LDA gives ordered Sr0.5Ca0.5Br2 (space group Cmmm) a hole effective mass (harmonic mean over directions) of 1.667 mₑ.

SevenNet-0 (machine-learned potential) gives PbYZr (space group P4/nmm) a minimum optical phonon frequency ω_min at the Γ point (imaginary modes negative) of 45.49 cm^-1.

MACE-MPA-0 (machine-learned potential) gives Ti2TaB6 (space group P6/mmm) a bulk modulus B_0 of 276 GPa.

rVV10 gives HfMoSe3Te (space group P3m1) a second-order elastic constant C44 of 7.94 GPa and a Hill-averaged Poisson ratio of 0.294.

Experiment gives SnO2 (phase not stated) a band gap of 3.6 eV (bulk, approximate). WC gives pyrite-type stannic oxide a calculated VBM–CBM gap of 0.98 eV.

LDA predicts that Ga5RuY (space group P4/mmm) has a N(E) within ~0.2 eV of E_F of 0.319 states/eV per atom.

GGA-PBEsol gives cubic magnesium silicide (under uniaxial strain of -1.2% in the [001] direction) a minimum optical phonon frequency ω_min at the Γ point (imaginary modes negative) of 259.3 cm^-1.

r²SCAN predicts that AgPt2 (space group P-3m1) has a unit cell dimension a of 2.773 Å, a lattice parameter c of 7.099 Å, a density of 17.50 g/cm³ and a mean nearest-neighbour distance of 2.773 Å.

TM predicts that CsCl-type MnPd (+2.4% equibiaxial strain in (001), other strain components zero) (remark: not the ground state; doubtful) has a Fermi velocity averaged over the Fermi surface of 5.282 10⁵ m/s and a strain energy per atom of 13.79 meV atom⁻¹.

HSE predicts that Ga2SSeTe2Zn (space group P1) ((100) plane strained biaxially by +0.8%) has a calculated lowest direct bandgap of 1.838 eV.

LDA gives ordered Ga0.5Al0.5Se (space group P-6m2) a volume of 23.6 Å³/atom.

r²SCAN predicts that AuCoS2 (space group P63/mmc) has a unit cell dimension a of 3.356 Å, a lattice parameter c of 13.81 Å, a density of 7.886 g/cm³ and a mean nearest-neighbour distance of 2.264 Å.

HSEsol predicts that AlIn2NSb2 (space group P3m1) has a minimum optical phonon frequency ω_min at the Γ point (imaginary modes negative) of 30.31 cm^-1.

r²SCAN gives Lu3SeP2 (space group Immm) a N(E) within ~0.2 eV of E_F of 0.228 states/eV per atom, a shear modulus (VRH average) of 68.67 GPa, a Hill-averaged Young's modulus of 165.9 GPa, a Hill-averaged Poisson ratio of 0.208, a polycrystalline longitudinal sound velocity of 4.645 km s⁻¹ and a polycrystalline shear wave velocity of 2.820 km s⁻¹.

RPA@r2SCAN gives PbS2Sn (space group R-3m) a ΔE_f of -0.59 eV/atom.

r²SCAN predicts that Ca2Co3FeP2Si2 (space group C2) ((001) plane strained biaxially by -1.2%) has a N(E) within ~0.2 eV of E_F of 0.412 states/eV per atom, a strain energy per atom of 3.630 meV atom⁻¹ and an average in-plane normal stress (+ tensile, − compressive) of -3.490 GPa.

r2SCAN+D3(BJ) predicts that Sn2SiS2Se4 (space group P3m1) has a minimum optical phonon frequency ω_min at the Γ point (imaginary modes negative) of 19.09 cm^-1.

r2SCAN+D3(BJ) predicts that AlAsSeSi (space group P3m1) has a volume of 23.9 Å³/atom.

r²SCAN predicts that CN2Nb3 (space group P-62m) (remark: doubtful: two programs disagree under PBEsol) has a phonon-limited basal-plane resistivity at 300 K of 26.66 μΩ·cm.

SG4 gives AsAuKRb (space group P21/m) ((010) plane strained biaxially by -1.5%) (remark: doubtful) an ε_∞ (isotropic average) of 7.113 and a static refractive index n(0) averaged over directions of 2.667.

HSE predicts that PbRh10Sn (space group C2/m) has a volume of 14.6 Å³/atom.

PET-OMAD-S (machine-learned potential) predicts that orthorhombic nickel germanide (under uniaxial strain of -1% in the [001] direction) has a strain energy per atom of 0.440 meV atom⁻¹ and a uniaxial tensile stress (negative in compression) of -1.071 GPa.

r²SCAN predicts that AlIn4PSb4 (space group R3m) has a N(E) within ~0.2 eV of E_F of 0.032 states/eV per atom.

r²SCAN predicts that L10 AuCu (under uniaxial strain of +2% in the [110] direction, other dimensions fixed) has a mean nearest-neighbour distance of 2.698 Å, a shortest Au–neighbor distance in the first coordination shell of 2.698 Å and a longest Au bond length in the first coordination shell of 2.865 Å.

r²SCAN gives CHf6NO (space group P312) (under uniaxial strain of -4.5% in the [1-100] direction, other dimensions fixed) a mean nearest-neighbour distance of 2.204 Å, a shortest O–neighbor distance in the first coordination shell of 2.225 Å and a longest O bond length in the first coordination shell of 2.289 Å.

DSH+SOC gives O4Pb2Sn (space group P1) a calculated VBM–CBM gap of 3.29 eV.

r²SCAN predicts that BiS3Sc (space group P21/m) has an effective mass of electrons of 1.05 mₑ.

HSE predicts that Ca2NSnZn (space group P4/mmm) (same cell size and shape as Ca2MgSnN) has a N(E) within ~0.2 eV of E_F of 0.423 states/eV per atom.

r²SCAN gives GaNb5 (space group P2/m) (under uniaxial strain of +1.5% in the [100] direction) a minimum optical phonon frequency ω_min at the Γ point (imaginary modes negative) of 95.75 cm^-1.

optPBE-vdW predicts that CaSiTeO6 (space group P312) (remark: doubtful) has a hole effective mass (harmonic mean over directions) of 3.861 mₑ.

PET-OMat-S (machine-learned potential) predicts that LaFeGa5 (space group P4/mmm) (remark: not the ground state) has a bulk modulus B_0 of 73 GPa.

HSE12+SOC predicts that S2Se2TeZn5 (space group R3m) ((10-10) plane strained biaxially by +1.5%) has a calculated lowest direct bandgap of 1.080 eV, a strain energy per atom of 3.744 meV atom⁻¹ and an average in-plane normal stress (+ tensile, − compressive) of 1.726 GPa.